Simulation summary

Sc₂ZnAl (P4/mmm, no. 123) by PET-MAD-S 1.6 (machine-learned potential) -> volume per atom 18.9 Å3/atom
ScRhCuSi₂ (I-4m2, no. 119), neutral Si on the Rh site, relative to the pure elements, supercell of 25 atoms by r²SCAN+rVV10 -> ΔE_f 1.96 eV